crystal, case, method, remark, result
bare TiN(100), "MoO2Cl2 adsorbed on a full inhibitor layer of 2,2,6,6-tetramethyl-3,5-heptanedione (enol) (bound by Hthd → C11H19O2* + ½ H2; 1.7 per nm²), less one molecule per cell,, 1.78 nm² cell", optB88-vdW//r2SCAN+rVV10, not checked against measurements; its electronic state is in doubt, "adsorption energy of the intact molecule, negative when bound -4.34 eV"
amorphous SiO2 film surface with an areal OH density of 4.1/nm², "trihydrido(trimethylamine)aluminium adsorbed on a full inhibitor layer of (dimethylamino)trimethylsilane (bound by SiMe3(NMe2) + H* → SiC3H9* + C2H7N; 2.8 per nm²), less one molecule per cell,, 1.45 nm² of surface per supercell", r2SCAN+rVV10, not checked against measurements; one patch of a glass that a learned potential made; the slab has a lower form, "adsorption energy of the intact molecule, negative when bound -0.62 eV"
amorphous HfO2 with 6.7 OH per nm², "reaction [C8H17S]* + Hf(NMe2)4 → NMe2* + [C8H17S]Hf(NMe2)3 (Hf(NMe2)4 = tetrakis(dimethylamido)hafnium) at a full inhibitor layer of 1-octanethiol (bound by OctSH + OH* → C8H17S* + H2O; 4.2 per nm²), 1.19 nm² cell", r2SCAN+rVV10, "not checked against measurements; a higher saddle may lie on the way; from a constrained structure, not a true saddle; one patch of a glass that a learned potential made", apparent barrier (transition state vs. separated reactants) 1.95 eV; Ea from the adsorbed state 2.62 eV
bare Ru(0001), "bis(cyclopentadienyl)dimethylhafnium adsorbed on a full inhibitor layer of bis(dimethylamino)dimethylsilane (bound by SiMe2(NMe2)2 → SiC6H17N2* + ½ H2; 1.9 per nm²), less one molecule per cell,, 1.57 nm² cell", rev-vdW-DF2//r2SCAN+rVV10, not checked against measurements, "adsorption energy of the intact molecule, negative when bound -1.24 eV"
clean (110) surface of tungsten, "reaction ZrCl4 → ZrCl3* + Cl* at a full inhibitor layer of butanethiol (bound by BuSH → C4H9S* + ½ H2; 6.1 per nm²), at a gas pressure of 10 Pa, in a 1.48 nm² simulation cell", transition-state theory on r2SCAN+rVV10, "not checked against measurements; from a constrained structure, not a true saddle; the final products' energy is unknown; the top may be a constrained point on the way into the layer; with estimated vibrations", "log10(net TOF / s⁻¹) at 150 °C, without competing reactions -39.4; log10(net TOF / s⁻¹) at 250 °C, without competing reactions -31.9; log10(net TOF / s⁻¹) at 350 °C, without competing reactions -26.8"
bare Cu(100), "reaction HfCp(NMe2)3 → C11H22HfN3* + H* (by C-H scission; HfCp(NMe2)3 = (cyclopentadienyl)tris(dimethylamido)hafnium), 1.01 nm² cell, gas at 10 Pa", transition-state theory on rev-vdW-DF2//r2SCAN+rVV10, this method missed its lab check on sticking probabilities; assumes that the H is carried off; crowded by its periodic images; the adsorbed molecule has a nearly broken bond, "log10(net TOF / s⁻¹) at 150 °C, without competing reactions -4.0; log10(net TOF / s⁻¹) at 250 °C, without competing reactions -4.2; log10(net TOF / s⁻¹) at 350 °C, without competing reactions -4.3; log10(net TOF / s⁻¹) at 450 °C, without competing reactions -4.4"